HSE predicts that cubic Rh-Pt compound RhPt3 (space group No. 221) (ε_biax = +2.4% in the (001) plane) has a volume of 15 Å³ per atom.